First-principles data

Compound & Case & Theory & Remark & Result \\
\hline
reaction TaF(NH2)(g) + e⁻ → TaF⁺(g) + NH2(g) + 2e⁻ & - & r2SCAN-D4//ωB97X-D3(BJ) & not checked against measurements; a ground state's spin is unsure & thermochemical threshold energy at 0 K 12.07 eV \\
post-reaction complex of the ligand exchange RhCl(CO)2 + AlH3 → RhH(CO)2 + AlH2Cl in the gas phase & singlet & ωB97X-D3(BJ) & - & Al-Cl distance (bond that the reaction forms) 2.10 Å; Al-Cl Mayer bond order (bond that the reaction forms) 1.15 \\
In-doped monoclinic HfO2 (P21/c) with In on 6.25% of cation sites and charge-compensating vacancies on 1.56% of O sites & clamped to the polar phase's (001) plane at +2% biaxial strain, in its own lowest orientation, one quasi-random Hf30In2O63 cell & r2SCAN+rVV10 & not checked against measurements & shortest edge of the pseudocubic cell 5.122 Å; middle edge of the pseudocubic cell 5.129 Å; longest edge of the pseudocubic cell 5.337 Å \\
a-In–Ga–Zn–O with cation ratio In:Ga:Zn = 3:1:1 & In atom (bonded to 5 O; 3.81 Å from the defect) at an O vacancy (charge +2; the missing O was bonded to 2 In, 1 Ga and 1 Zn; nearest metals Zn at 2.1 Å, In at 2.4 Å, Ga at 2.5 Å, In at 2.7 Å and Zn at 3.3 Å) & r2SCAN meta-GGA & not checked against measurements; a learned potential made the glass; includes a lasting rearrangement of the glass; without the cell's charged background, about 0.2 eV higher per unit of positive charge; with the core hole its sign may differ & initial-state In 1s binding-energy shift (relative to its element's mean in the defect-free film) 0.01 eV; initial-state In 1s binding-energy shift (relative to the same atom without the defect) 0.04 eV \\